Task: estimate the DFT-PBE result for MgZnO2 (space group P3m1) (3 + 3 superlattice).
Answer: ρ 4.112 g cm⁻³, average nearest-neighbour interatomic distance 1.996 Å, unit cell dimension a 3.297 Å, cell length c 15.66 Å, Zn–neighbour distance averaged over the 4 closest atoms 2.007 Å and Mg–neighbour distance averaged over the 4 closest atoms 1.992 Å

Task: estimate the DFT-PBEsol result for GaInO3 (space group Cm).
Answer: ρ 6.445 g cm⁻³, average nearest-neighbour interatomic distance 1.955 Å, unit cell dimension a 12.20 Å, lattice constant b 3.179 Å, cell length c 6.433 Å and lattice angle β of the conventional cell 106.1 degrees